DFT results

LDA gives calcite-type zinc carbonate (-3% (10$\bar{1}$0) biaxial strain, out-of-plane dimension fixed) a calculated energy band gap of 3.5 eV.
PBE predicts that ZrV3Ru2B (Fd-3m) has a maximum spin magnetic moment on a single atom of 0.000 Bohr magnetons.